Simulation summary

WTi2CaO8 in C2/m, (100)-oriented surface, 10.5 Å film / HSE06 / mean distance to the nearest neighbour: 1.841 Å / distance between the film's outermost nuclei: 9.395 Å / shortest distance between two atoms: 1.689 Å
Na2PtS2 in Immm, (100) surface, 10.6 Å film / r2SCAN / mean distance to the nearest neighbour: 2.497 Å / distance between the film's outermost nuclei: 8.777 Å / shortest distance between two atoms: 2.237 Å
ScZrRh2 in Fm-3m, (110) surface, 6.8 Å film / r2SCAN / mean distance to the nearest neighbour: 2.736 Å / distance between the film's outermost nuclei: 4.831 Å / shortest distance between two atoms: 2.652 Å
Ir2EuSi2 in I4/mmm, (100)-oriented surface, 8.1 Å film / PBEsol / mean distance to the nearest neighbour: 2.508 Å / distance between the film's outermost nuclei: 6.369 Å / shortest distance between two atoms: 2.331 Å
SbSeO in C2, freestanding sheet, 3 layers / rVV10 / mean distance to the nearest neighbour: 2.161 Å / height between the outermost atoms: 10.51 Å / mean spacing of the layers: 4.306 Å
ZnCo2ScGe2 in P-3m1, (11-20)-oriented surface, 7.9 Å film / r2SCAN / mean distance to the nearest neighbour: 2.420 Å / distance between the film's outermost nuclei: 6.343 Å / shortest distance between two atoms: 2.307 Å
InPd4Y5 in P4/mmm, (101)-oriented surface, 13.7 Å film / PBEsol / mean distance to the nearest neighbour: 2.897 Å / distance between the film's outermost nuclei: 12.80 Å / shortest distance between two atoms: 2.727 Å
YPt2Al in P63/mmc, (10-10) surface, 11.2 Å film / r2SCAN / mean distance to the nearest neighbour: 2.638 Å / distance between the film's outermost nuclei: 9.691 Å / shortest distance between two atoms: 2.532 Å